Q: What does PBEsol give for Si: silicon with 1 As and 2 C added, and 2 Si removed, structure 901db2?
A: The energy relative to the starting structure is -0.09 eV.

Q: What does r2SCAN give for MoSe2: monolayer MoSe2 with 1 Mo, 1 Ti and 1 H added, structure ae6e63?
A: The energy relative to the starting structure is -2.43 eV.

Task: estimate the PBEsol result for HfO2: polar orthorhombic HfO2 with 2 O, 1 Zr and 2 H added, and 1 Hf removed, in charge state +2, structure 7462f3.
Answer: energy relative to the starting structure 0.28 eV

Q: What does r2SCAN give for SiO2: α-quartz with 1 Al, 1 C and 3 H added, and 2 Si removed, in charge state −1, structure c3168b?
A: The energy relative to the starting structure is -0.43 eV.

Task: estimate the PBEsol result for Al2O3: α-Al2O3 with 2 N added and 1 O removed, in charge state −2, structure 751420.
Answer: energy relative to the starting structure 0.19 eV

Task: estimate the r2SCAN result for BN: monolayer hexagonal BN with 1 Al and 4 C added, and 1 B removed, structure c3703b.
Answer: energy relative to the starting structure -1.41 eV

Q: What does r2SCAN give for ML WS$_2$ structure no. 218129 (atoms added: 1 Au, 1 P and 1 W, atoms removed: 2 S)?
A: The energy relative to the starting structure is -1.01 eV.

Task: estimate the PBEsol result for TiN: the TiN(001) surface with 1 N, 1 O and 2 H added, structure 604ddc.
Answer: energy relative to the starting structure -3.38 eV